crystal & symmetry & case & theory & remark & result \\
\hline
gaseous Mg(NH2)(OtBu) & - & name: amido(tert-butoxo)magnesium & ωB97M-V//ωB97X-D3(BJ) & - & N 2p share of the orbital emptied by vertical ionization 89 %; O 2p share of the orbital emptied by vertical ionization 8 %; root-mean-square radius of the orbital emptied by vertical ionization 1.7 Å \\
amorphous indium gallium zinc oxide with an atomic ratio of In:Ga:Zn = 1:1:2 & - & O atom (bonded to 1 In, 1 Ga and 1 Zn at 1.80 to 2.08 Å), defect-free, quenched sample 2 & HSE06 on r2SCAN geometries & such values missed their lab check; a learned potential made the glass & quadrupole coupling C_Q of ¹⁷O 5.46 MHz \\
beta-Ga$_2$O$_3$ & - & tungsten substituting for gallium ($\mathrm{W_{Ga}}$), in its lowest form at each charge & DD-r2SCAN & not checked against measurements & relaxation volume (charge +1, Fermi level at the valence band top) 5.7 Å³; relaxation volume (charge +1, Fermi level at the conduction band bottom) 12.9 Å³ \\
diamond cubic Si & Fd-3m & Sb on Si's site next to interstitial C, charge 0, spin 1/2, about Cs symmetry, nucleus: Si with 3 Si at 2.35 to 2.37 Å and 1 Sb at 2.66 Å, 5.86 Å from the atom with the most spin & PBEsol on HSE06 geometries & the isotropic part lacks core polarization & isotropic ²⁹Si hyperfine coupling a -76.0 MHz; axial ²⁹Si hyperfine coupling b (A∥ = a + 2b) -8.98 MHz \\
non-crystalline InGaZnO$_4$ bearing 6.9 surface OH groups per nm² & - & reaction O-H* + BCl3 → O-BCl2* + HCl (first ligand exchange), 1.16 nm² cell & RPBE//r2SCAN+rVV10 & not checked against measurements; includes a rearrangement of the surface; one patch of a glass that a learned potential made; other bonds change too & adsorption energy before reaction (negative if bound) -0.56 eV \\
C_S point defect in suspended monolayer 1T-SnS$_2$ & - & - & rev-vdW-DF2 & the same atoms are lower as another defect; such values missed their lab check & transition level above valence band (+1/0) 0.93 eV; transition level below conduction band (+1/0) 0.56 eV; transition level relative to the vacuum level (+1/0) -6.02 eV \\
sinoite (Si$_2$N$_2$O) & - & germanium substituting for silicon ($\mathrm{Ge_{Si}}$), charge -1, spin 1/2, about C1 symmetry, nucleus: N with 2 Si at 1.69 to 1.70 Å and 1 Ge at 1.89 Å, 1.89 Å from the atom with the most spin & HSE06 hybrid DFT & this charge is never the stable one & net p spin on the atom (in its PAW sphere) 0.025 electrons \\
tetragonal CuAl$_2$ & I4/mcm & antisite disorder, long-range order parameter 0.51, where 1 is ordered and 0 random, atoms at rest, averaged over directions & r2SCAN + Kubo-Greenwood on PBEsol geometries & not checked against measurements; the lattice partly rebuilt itself on relaxing; a cell changed shape, which a film might not allow & residual resistivity 39.3 μΩ cm \\
loss of O⁻ from OsOCl$_4$ on gas-phase electron attachment to leave neutral OsCl$_4$ & - & - & ωB97M-V//ωB97X-D3(BJ) & not checked against measurements; a ground state's spin is unsure & thermochemical threshold energy at 0 K 2.99 eV \\
clean Cu(111) & - & Cl atom (in Cl2OP; bonded to P) of reacted POCl3 (split into Cl2OP (on Cu) and Cl (on Cu)), coverage 1.14 per nm² & r2SCAN on r2SCAN+rVV10 geometries & other products may be lower & Bader charge of Cl (ground state) -0.55 e; Bader charge of Cl (with the core hole, counting its charge) 0.04 e; adsorbate's gain of Bader electrons with the core hole (which overstates the charge transfer) 0.66 \\
bond cleavage in Mo(CO)3* yielding Mo(CO)2* and CO* on a hexagonal MoSi2(10-11) surface terminated by Si atoms & - & - & RPBE//rev-vdW-DF2 & no saddle, and the path may rise further; the top lies below the separated reactants or products & energy of the proposed path's top above the adsorbed reactant 0.46 eV \\
amorphous indium zinc oxide with an atomic In:Zn ratio of 1:3 & - & Zn atom (bonded to 4 O; 4.00 Å from the defect) at an O vacancy holding two H (charge 0; as two H on metals; the missing O was bonded to 2 In and 2 Zn; nearest metals Zn at 1.9 Å, Zn at 2.3 Å, In at 2.4 Å, In at 2.6 Å and Zn at 2.7 Å) & r2SCAN meta-GGA & not checked against measurements; a learned potential made the glass; includes a lasting rearrangement of the glass; with the core hole its sign may differ & initial-state Zn 1s binding-energy shift (relative to its element's mean in the defect-free film) 0.17 eV; initial-state Zn 1s binding-energy shift (relative to the same atom without the defect) 0.08 eV \\
wurtzite AlN with In on 8.33% of the cation sites & - & (0001) film at -1% biaxial strain, one quasi-random Al44In4N48 cell, single domain & DFT-LDA & not checked against measurements & piezoelectric constant e33 1.37 C/m²; piezoelectric constant e31 -0.71 C/m²; piezoelectric constant e15 -0.45 C/m²; piezoelectric constant e31,f of a clamped film -1.11 C/m² \\
PH$_3$ adsorbed on bare hexagonal La$_2$O$_3$(0001) & - & coverage 0.83 per nm², intact & r2SCAN+rVV10 & - & shortest bond from adsorbate P to surface La 3.25 Å; largest change in P-H bond length on adsorption -0.005 Å \\
monoclinic (P21/c) ZrO2 with Yb on 18.8% of the cation sites and compensating vacancies on 4.69% of the O sites & - & stress-free, one quasi-random Zr26Yb6O61 cell & DFT (PBEsol) & the monoclinic phase is strongly distorted & mean static permittivity (at fixed strain) 20.3; lowest principal static permittivity (at fixed strain) 18.1; middle principal static permittivity (at fixed strain) 20.7; highest principal static permittivity (at fixed strain) 21.9 \\
amorphous Ga-Zn oxide (Ga:Zn = 5:1) & - & Ga atom (bonded to 4 O at 1.83 to 1.86 Å) (the lower in coupling of 2 such), defect-free, quenched sample 2 & r2SCAN meta-GGA & such values missed their lab check; a learned potential made the glass & quadrupole coupling C_Q of ⁷¹Ga 9.5 MHz; field-gradient asymmetry η 0.77 \\
gas-phase dissociation Ge(NMe2)⁻ → Ge + NMe2⁻ & - & - & ωB97M-V//ωB97X-D3(BJ) & not checked against measurements; a ground state's spin is unsure; an atom's spin-orbit lowering may be too small & dissociation energy at 0 K 2.93 eV \\
gaseous ReO(OMe) & - & name: methoxooxorhenium & B2GP-PLYP-D3(BJ)//ωB97X-D3(BJ) & not checked against measurements & vertical ionization energy 8.10 eV; adiabatic ionization energy 8.00 eV; vertical electron affinity 1.41 eV; adiabatic electron affinity 1.64 eV; anion vertical detachment energy 1.83 eV \\
cubic Rh & Fm$\bar{3}$m & interstitial nitrogen ($\mathrm{N_{i}}$) diffusion, at the highest saddle for diffusion in three dimensions, N next to 3 Rh & r2SCAN meta-GGA & - & Bader charge of N -0.80 e; Bader volume of N 7.2 Å³ \\
Ta(NtBu)(NEt2)3 adsorbed on amorphous Al2O3 with 7.2 F per nm² & - & coverage 0.45 per nm², intact & rev-vdW-DF2//r2SCAN+rVV10 & not checked against measurements; one small patch, and a learned potential made the glass; the surface is metastable, as it has a lower form; a bond of the surface opens & adsorption energy (negative if bound) -1.94 eV \\
fragmentation of adsorbed Al(C$_2$H$_5$)I into AlI and C$_2$H$_5$ adspecies on Al-terminated Al$_3$Ti(110) & - & - & r2SCAN+rVV10//rev-vdW-DF2 & the same calculation in rev-vdW-DF2 missed its lab check; the top lies below the separated reactants or products & activation barrier from the adsorbed reactant 0.44 eV \\
orthorhombic TiIrSi & Pnma & r2SCAN structure, axes b < a < c & r2SCAN + Boltzmann transport with a constant mean free path & this method missed its lab check; a component's sign depends on the scattering that is assumed; the bands' parts of the mean Hall coefficient nearly cancel, so unequal scattering could change even its sign & ordinary weak-field Hall coefficient at 295 K (negative if electron-like) (field along a) -1.47 ×10⁻¹⁰ m³/C; ordinary weak-field Hall coefficient at 295 K (negative if electron-like) (field along b) 0.640 ×10⁻¹⁰ m³/C; ordinary weak-field Hall coefficient at 295 K (negative if electron-like) (field along c) -0.408 ×10⁻¹⁰ m³/C; ordinary weak-field Hall coefficient at 295 K (negative if electron-like) (averaged over directions) -0.414 ×10⁻¹⁰ m³/C \\
indium and niobium co-doped tetragonal-phase ZrO$_2$ (P42/nmc), at 12.5% and 12.5% of cation sites, respectively & - & stress-free, one quasi-random Zr24In4Nb4O64 cell & DFT-LDA & not checked against measurements & calculated band gap (counting any defect levels) 3.22 eV \\
β-Si$_3$N$_4$ & - & manganese substituting for silicon ($\mathrm{Mn_{Si}}$), in its lowest form at each charge & DD-r2SCAN & the supercell may bias an open shell's anisotropy; not checked against measurements & lowest principal value of the elastic dipole (positive if it expands the crystal) (charge -2, Fermi level at the valence band top) 14.5 eV; middle principal value of the elastic dipole (positive if it expands the crystal) (charge -2, Fermi level at the valence band top) 22.0 eV; highest principal value of the elastic dipole (positive if it expands the crystal) (charge -2, Fermi level at the valence band top) 23.6 eV \\
Ni2Si & Pnma & Ni-Si divacancy & PBEsol + transition-state theory with r2SCAN vibrations & the same calculation in r2SCAN missed its lab check on diffusion in compounds; a lower path may exist & log10 of the defect's own diffusion coefficient in cm²/s at 300 °C (along c) -11.4 \\
amorphous gallium zinc oxide with an atomic Ga:Zn ratio of 1:2 & - & O atom (bonded to 4 Zn; 3.19 Å from the defect) at an O vacancy (charge 0; the missing O was bonded to 4 Zn; nearest metals Zn at 1.5 Å, Zn at 1.5 Å, Zn at 1.8 Å, Ga at 2.9 Å and Zn at 3.0 Å) & LAK on r2SCAN geometries & such values missed their lab check; a learned potential made the glass & quadrupole coupling C_Q of ¹⁷O -1.80 MHz \\
reaction Mo(N(CH3)2)* → Mo(CH3NCH2)* + H* on Mo(321) & - & - & RPBE//rev-vdW-DF2 & - & activation barrier from the adsorbed reactant 0.55 eV \\
a 3-atom Ag cluster on monolayer MoS2 & - & lowest form found, unreacted with the surface & r2SCAN+rVV10 & this method missed its lab check; the program warned about an electronic state & binding energy per atom against isolated adatoms (positive if bound) 0.72 eV; energy to detach one atom as an isolated adatom 1.14 eV; energy per atom relative to the bulk metal 1.59 eV; binding energy per atom against free atoms (positive if bound) 1.59 eV \\
gaseous SnI4 & - & name: tin tetraiodide & CCSD(T)//ωB97X-D3(BJ) & not checked against measurements & vertical ionization energy 9.58 eV; adiabatic ionization energy 9.17 eV; adiabatic electron affinity 2.73 eV \\
orthorhombic V$_2$IrB$_2$ & Pnnm & r2SCAN structure, axes c < a < b & PBEsol + Boltzmann transport with a constant mean free path & not checked against measurements & transverse orbital magnetoresistance Δρ/ρ (averaged over three axes, with field times mean free path at 100 T nm) 1.9 %; transverse orbital magnetoresistance Δρ/ρ (averaged over three axes, with field times mean free path at 1000 T nm) 43 %; longitudinal orbital magnetoresistance Δρ/ρ (averaged over three axes, with field times mean free path at 100 T nm) 0.99 %; longitudinal orbital magnetoresistance Δρ/ρ (averaged over three axes, with field times mean free path at 1000 T nm) 18 % \\
•O≡Hf3 center near the interface of a-HfO$_2$ with single-layer MoS$_2$ & - & 2.0 Å into the amorphous HfO2 from interface 1 & r2SCAN+rVV10 & one site in one model; shallow levels aren't counted; the carrier is trapped on other atoms nearby & stable charge with the Fermi level at the VBM of monolayer MoS2 0.00 e; stable charge with the Fermi level at the CBM of monolayer MoS2 -1 e \\
amorphous SiO2 with 4.1 OH per nm² & - & band of the Si-O stretch of OH bonded to Hf and Si (one mode per cell) at the reacting site before the step O-H* + O-HfCl3* → (O)2HfCl2* + HCl (earlier: HfCl4 binds at O-H and loses Cl as HCl), 1.5 nm² cell & r2SCAN+rVV10 & not checked against measurements; one small patch, and a learned potential made the glass & infrared intensity (per cell, field normal to the surface) 12 km/mol \\